When BaLa₂MnO₅ in I4/mcm is calculated with PBE+U, the formation energy is -3.22 eV/atom.